Simulation summary

crystal; system; theory; remark; quadrupole coupling C_Q of ¹⁷O [MHz]
reduced-density amorphous InGaZnO4 (ρ = 4.75 g cm⁻³); O atom (bonded to 1 In and 2 Ga at 1.84 to 2.11 Å), defect-free, quenched sample 2; r2SCAN with semicore states; "such values missed their lab check; a learned potential made the glass"; 4.86